At the r2SCAN+D3(BJ) level, CN2OS2 in P212121 (at 4 GPa) (remark: without LO-TO splitting) shows a highest Γ-point phonon frequency of 2228 1/cm.